1. the gas-phase dissociation SiMe(NC4H8) → Si(NC4H8) + CH3, ligand: pyrrolidino: CCSD(T)//ωB97X-D3(BJ) (remark: not checked against measurements) energy required to break the bond at T = 0 K 3.07 eV
2. S substituting for Si at the coincidence interface of Pnma NiSi(010) with two sheets of graphene, one solute per 1.13 nm² of interface, 4:21 surface-cell match, rotation angle 12.6°, graphene under 2.4% and 1% in-plane strain: RPBE+D4 (remark: the same calculation in r2SCAN missed its lab check; an idealized interface, with no sites tried inside the graphene) Rice-Wang strengthening energy per solute atom (positive = strengthening, negative = embrittling), solute remaining on the NiSi surface 0.05 eV
3. dissociative ionization of gaseous AuF by electron impact to give Au + F⁺ + 2 e⁻: PBE0-D3(BJ)//ωB97X-D3(BJ) (remark: not checked against measurements) reaction threshold energy from thermochemistry at 0 K 20.32 eV
4. clean Mo(110) surface, reaction [C5H14NSi]* + InMe3 → Me* + [C5H14NSi]InMe2* (InMe3 = trimethylindium) at a full inhibitor layer of (dimethylamino)trimethylsilane (bound by SiMe3(NMe2) → SiC5H14N* + ½ H2; 2.0 per nm²), in-plane cell area 1.54 nm², pressure of the gas 10 Pa: transition-state theory on rev-vdW-DF2//r2SCAN+rVV10 (remark: not checked against measurements; from a constrained structure, not a true saddle; the product can fall back, so it assumes a further step that takes 1 s; with estimated vibrations) log₁₀ of the net reaction rate per surface site (s⁻¹) at 150 °C, side reactions ignored -17.7, log₁₀ of the net reaction rate per surface site (s⁻¹) at 250 °C, side reactions ignored -17.2, log₁₀ of the net reaction rate per surface site (s⁻¹) at 350 °C, side reactions ignored -16.7
5. clean NiSi(010) (Pnma setting, b the shortest axis), surface Si atom (bonded to 4 Ni and Si, and to Cl of the adsorbate; 0.1 Å above the adsorbate-free surface's top heavy atom) beside reacted HCl (split into Cl (on Si) and H (on Si)), surface coverage 0.89 nm⁻²: RPBE ΔSCF on r2SCAN+rVV10 geometries (remark: its lab check passed, but had no case like this; the thin slab distorts; the surface is metastable, as it has a lower form; other products may be lower) Si 2p3/2 BE (vs. EF, one-point calibration to experiment) 99.89 eV, Si 2p3/2 binding energy shift relative to the substrate peak 0.22 eV
6. MgO, Pt_Mg, charge state 0, 2 unpaired spins: r2SCAN + T-matrix (remark: not checked against measurements; leaves out scattering by the defect's spin or reorientation) resonance frequency for phonon scattering 3.2 THz
7. aqueous oxidation of the Si-Si bond of SiH-Si at a corner of a ten-atom cage cut from silicon and capped with H, as on a (111) face (a cluster model of silicon) by H2O2, extra explicit H2O: 3, etchant: 1 mol/L, mechanism: one-step oxidation: r2SCAN-D4/SMD//B3LYP-D4 (remark: this method missed its lab check; the change with temperature is unreliable) log₁₀(k_TST/s⁻¹) per bond (80 °C, [etchant] = 1 M) -2.8
8. a 3-atom Al cluster on bare α-Al2O3(0001), unreacted with the surface: DFT-PBEsol (remark: the same calculation in r2SCAN+rVV10 missed its lab check; the flat form isn't level) energy of the heaped or upright form less the flat-lying form -0.55 eV
9. amorphous Al2O3 on amorphous In3GaZn2O8, In atom (bonded to 5 O at 2.05 to 2.18 Å; 2.5 Å from the defect's centre; 5.0 Å into the amorphous In3GaZn2O8 from the interface) at an O vacancy with added F (charge +1; 2.6 Å into the amorphous In3GaZn2O8 from the interface) in a stack: PBEsol ΔSCF on HSE06 geometries (remark: atoms' shifts narrowly missed their lab check; one small model of the interface) ΔEB(In 3d) relative to the same atom in the defect-free system 0.39 eV, In 3d ΔBE, initial-state part (with defect minus without, same atom) 0.36 eV, final-state contribution to the In 3d core-level shift relative to the same atom without the defect 0.03 eV
10. Ta_3 cluster on 1L-WSe2, most stable configuration found, no reaction with the surface: rev-vdW-DF2 (remark: the same calculation in r2SCAN+rVV10 missed its lab check; rests on an intact structure that is metastable against reacting with the surface) binding energy per atom relative to isolated adatoms (positive = bound) 2.59 eV, energy cost of splitting off one atom as an isolated adatom 4.60 eV
11. adsorbed Mo(C6H6)2 on amorphous HfO2 at an OH coverage of 6.7 groups per nm², undissociated, 0.84 molecules/nm²: r2SCAN+rVV10 (remark: not checked against measurements; one small patch, and a learned potential made the glass) ΔE_ads (negative means binding) -1.17 eV
12. amorphous TiO2 with 4.1 OH per 100 Å² of surface, tetrakis(dimethylamido)hafnium adsorbed on a full inhibitor layer of pyridine (bound by pyridine + H* → C5H6N*; 1.4 per nm²), lateral cell area: 1.46 nm²: r2SCAN+rVV10 (remark: one patch of a glass that a learned potential made; the reference layer relaxed to a lower form) nearest-neighbour distance from the molecule's N to surface H 2.02 Å, nearest-neighbour distance from the molecule's N to surface Ti 2.17 Å, nearest-neighbour distance from the molecule's Hf to surface O 2.20 Å, elevation of the precursor's Hf above the highest non-hydrogen atom of the undisturbed layer -0.3 Å, q_Bader of the adsorbed molecule 0.19 e
13. Σ7 (312) twin boundary in B20 CoSi: DFT-r2SCAN min. Co-Co interatomic distance, d_min 2.46 Å, nearest-neighbor Co-Si distance (shortest) 2.15 Å, min. Si-Si interatomic distance, d_min 2.30 Å
14. fragmentation of an isolated V(NH2)2 molecule into V(NH2)⁻ and NH2 upon electron attachment: CCSD(T)//ωB97X-D3(BJ) (remark: not checked against measurements) reaction threshold energy from thermochemistry at 0 K 3.17 eV
15. AlN, O_N–V_Al complex, charge +1, spin 3/2, about Cs symmetry, nucleus: N with 4 Al at 1.89 Å, 2.87 Å from the atom with the most spin, mean of 2 alike: DD-PBE0 on HSE06 geometries (remark: a state with opposed spins is lower; the ground state is unsure) isotropic hyperfine parameter A_iso of ¹⁴N 1.31 MHz, ¹⁴N dipolar HFCC A_dip (A∥ = A_iso + 2A_dip) 0.87 MHz, e²Qq/h (¹⁴N) 0.16 MHz, Voronoi atomic spin population ρ 0.044 electrons
16. amorphous In-Ga-Zn-O (In:Ga:Zn = 4:2:3), Zn atom (bonded to 5 O; to 4 O without the defect; 2.58 Å from the defect) at interstitial H (charge -1; as a hydroxyl; nearest metals Zn at 2.3 Å, Ga at 2.5 Å, Zn at 2.6 Å, In at 2.8 Å and Zn at 2.9 Å): LAK on r2SCAN geometries (remark: such values missed their lab check; a learned potential made the glass; it may ionize in a larger cell; metals trap two of the electrons, and in HSE06 such forms are almost never as stable as charge +1; includes a lasting rearrangement of the glass) ⁶⁷Zn quadrupole coupling constant (C_Q) 9.6 MHz
17. H3PO4-assisted attack of water on Si(OH)3-OSn(OH)3 (a cluster representing tin silicate) that breaks the Si–O bond in aqueous solution, 3 additional explicit water molecules, 1 M etchant, associative pathway, not the lowest path found: ωB97M-V/C-PCM//B3LYP-D4 (remark: this method missed its lab check; the metal has fewer neighbors than in many solids, so may react far more easily than its film; the metal may hold too few waters; forms with a further bridge, which can be much lower, were left out) Δ‡G at 25 °C (greatest increase from the reactants or any preceding local minimum) 59.1 kJ/mol
18. monoclinic ZrO2, tantalum–vacancy pair moving on the zirconium sublattice, path: the lowest for long-range travel along one line, charge -3: DFT-PBEsol (remark: a rival form or path lies close; not checked against measurements) lowest principal value of the elastic dipole difference, saddle point minus orientation-averaged ground state (positive = expansive) -16.7 eV, middle eigenvalue of ΔP = P_saddle − ⟨P_ground state⟩, with ⟨ ⟩ the average over orientations (positive for lattice expansion) -1.8 eV, largest principal value of the saddle-point elastic dipole tensor relative to the orientationally averaged ground-state dipole tensor (positive for lattice expansion) 6.6 eV
19. the gas-phase ligand exchange RhH(CO)4 + SiH2Cl2 → RhCl(CO)4 + SiH3Cl: ωB97X-D3(BJ) molar activation entropy from infinitely separated reactants along the singlet reaction path at 1 bar and 298 K -158.3 J/(mol K), ΔZPVE from the separated reactants to the singlet TS 2.9 kJ/mol
20. low-density amorphous InGaZnO4 (4.75 g/cm³), H atom (of a hydroxyl; nearest O at 0.981 and 2.16 Å; its O has Ga at 1.97 Å (which has 4 O), In at 2.14 Å (5 O), Zn at 2.47 Å (4 O)) at interstitial H (charge +1; as a hydroxyl; nearest metals Ga at 2.4 Å, In at 2.7 Å, Zn at 2.9 Å, In at 2.9 Å and Zn at 3.2 Å): HSE06 on r2SCAN geometries (remark: such values missed their lab check, which had only other elements; a learned potential made the glass) ²H quadrupole coupling constant C_Q 0.250 MHz, EFG tensor asymmetry 0.09
21. clean Ru(0001) surface, reaction Ru(EtCp)2 → C14H17Ru* + H* (by C-H scission; Ru(EtCp)2 = bis(ethylcyclopentadienyl)ruthenium) at a full inhibitor layer of 3-hexyne (bound by hexyne → C6H9* + ½ H2; 3.2 per nm²), lateral cell area: 1.57 nm²: rev-vdW-DF2//r2SCAN+rVV10 (remark: not checked against measurements; an unconfirmed saddle) transition-state energy relative to the separated reactants 1.48 eV, ETS − EIS, with the adsorbed state as initial state (IS) 2.14 eV, increase in TS energy caused by the inhibitor, relative to the uninhibited surface, each at its best site 3.31 eV
22. aqueous [MoO2(C2H4NO2)(OH)(H2O)], distorted octahedral, singlet, ligand bound by 1 O on N and 1 carbonyl O, protonated at amide N; ligand, in any protonation state: acetohydroxamate: ωB97M-V/SMD//B3LYP-D4 with no outer waters IAO partial charge of Mo 1.86 e, intrinsic atomic orbital charge on the acetohydroxamate ligand -0.33 e, mean IAO partial charge per oxo oxygen -0.62 e, OH ligand charge (IAO) -0.39 e, aqua ligand charge (IAO) 0.10 e, intrinsic atomic orbital (IAO) charge of the most positive hydrogen 0.426 e
23. gaseous ZnEt2(OMe2), name: (dimethyl ether)diethylzinc: binary-encounter-Bethe (BEB) theory on Hartree-Fock orbitals with an ωB97M-V threshold (remark: not checked against measurements) electron-impact total ionization cross section (TICS) at 10 eV 0.397 Å², electron-impact total ionization cross section (TICS) at 12 eV 1.02 Å², electron-impact total ionization cross section (TICS) at 15 eV 2.79 Å², electron-impact total ionization cross section (TICS) at 20 eV 7.24 Å², electron-impact total ionization cross section (TICS) at 30 eV 14.1 Å², electron-impact total ionization cross section (TICS) at 50 eV 20.0 Å²
24. single Mn adatom on H-terminated Si(111) (one H per surface Si atom): r2SCAN+rVV10 (remark: this method missed its lab check on metal adatoms; one such structure, met by chance) E_ads relative to the isolated atom, incorporated or surface-restructured configuration -1.637 eV